orthorhombic NbPO5 (Pnma)
functional: HSE06
theoretical Eg: 3.79 eV

InTe, sheet
functional: HSE06
theoretical Eg: 1.92 eV